Simulation summary

Compound & Space group & Case & Functional & Electron affinity χ [eV] \\
\hline
scandium orthotantalate (ScTaO₄) & P2₁ & (001) surface plane, 10.3 Å slab & r²SCAN & 0.96 \\
silver metaborate (AgBO₂) & I4̄2d & (110) surface plane, 11.5 Å slab & PBEsol & 4.46 \\
Hf₂CN₄ (101̄1) surface & P3̄m1 & 11.3 Å slab & rMS-RPBEl & 2.53 \\
ordered Cd₀.₂Hg₀.₈S₀.₂Se₀.₈ (100) surface & Imm2 & 8.6 Å slab & HSE06 & 4.54 \\
calcium dioxide (CaO₂) & Immm & (001) surface plane, 9.1 Å slab & optB88-vdW & 2.58 \\
europium(II) molybdate (EuMoO₄) & I4₁/a & (001) surface plane, 11.5 Å slab & r²SCAN & 3.72 \\
In₂CuAgTe₄ (100) surface & I4̄2m & 15.8 Å slab & r²SCAN & 4.92 \\
AlGeO₃ (101̄0) surface & P3̄1m & 16.8 Å slab & LAK & 2.97 \\
ordered Sn₀.₅Ge₀.₅O₂ (100) surface & I4₁md & 9.8 Å slab & HSE06 & 5.75 \\
NbAlCN (112̄0) surface & P3m1 & 6.4 Å slab & r²SCAN & 3.54 \\
PdRa₂O₃ (001) surface & Immm & 6.7 Å slab & r²SCAN & 1.83 \\
ordered Mg₀.₂Cd₀.₈Se₀.₄Te₀.₆ (112̄0) surface & R3m & 6.7 Å slab & PBEsol & 3.89 \\
Sr2SbBr & I41/amd & (101) surface, 5.8 Å film & HSE06 & 1.62 \\
Hg3STe2 & I-4m2 & (100) surface, 6.7 Å film & HSE06 & 4.28 \\
ordered PbS₀.₆Te₀.₄ (010) surface & R3̄m & 4.3 Å slab & SOGGA & 3.22 \\
ordered Cd₀.₂Zn₀.₈Te (010) surface & Cm & 6.5 Å slab & PBEsol & 3.73 \\